With r2SCAN, we obtain for a Ga atom (neighbours O at 1.82, 1.87 and 1.88 Å; H at 1.53 Å; nearest metal Ga at 3.02 Å; 1.53 Å from the defect) at an O vacancy holding one H (charge -1; as H on metal; the missing O was bonded to 1 In and 2 Ga; nearest metals Ga at 1.6 Å, In at 1.6 Å, Ga at 2.2 Å, In at 3.1 Å and Ga at 3.6 Å) in amorphous InGaZnO₄ cooled from the melt at 3 K/ps (remark: such values missed their lab check; a learned potential made the glass; metals trap two of the electrons, and in HSE06 such forms are almost never as stable as charge +1) a ⁷¹Ga quadrupolar coupling constant C_Q of 18.6 MHz and an electric-field-gradient (EFG) asymmetry η of 0.87.
Calculations on triethylaluminium adsorbed on a full inhibitor layer of (dimethylamino)trimethylsilane (bound by SiMe3(NMe2) + H* → SiC3H9* + C2H7N; 2.8 per nm²) on amorphous SiO2 with 4.1 OH per nm² (1.45 nm² cell) with transition-state theory on optB88-vdW//r2SCAN+rVV10 (remark: not checked against measurements; one patch of a glass that a learned potential made; the slab has a lower form; with estimated vibrations) yield an Arrhenius parameter E_a of molecular desorption at 250 °C of 0.76 eV, a log10 k_des (k_des in s⁻¹) for desorption of the intact molecule at 150 °C of 8.4, a log10 k_des (k_des in s⁻¹) for desorption of the intact molecule at 250 °C of 10.2 and a log10 k_des (k_des in s⁻¹) for desorption of the intact molecule at 350 °C of 11.4.
With r2SCAN, we obtain for the Co interstitial in sapphire (aluminum oxide) (energetically preferred configuration in each charge state) (remark: not checked against measurements) a minimum eigenvalue of the elastic dipole tensor P(q = +3), electron chemical potential at the VBM (positive for a defect that expands the host) of 6.6 eV, an intermediate principal value of the elastic dipole tensor (positive = expansive) for charge state +3, Fermi level at the VBM of 6.6 eV and a highest principal component of the elastic dipole tensor, P_max (charge state +3, Fermi level at the valence band maximum, positive for expansion of the host) of 46.3 eV.
Calculations on the reaction CH2CHCH* + O* → CH2CHC* + OH* on Ru(0001) with RPBE//rev-vdW-DF2 (remark: not checked against measurements) yield a ΔE of reaction with adsorbates at infinite separation of 0.33 eV.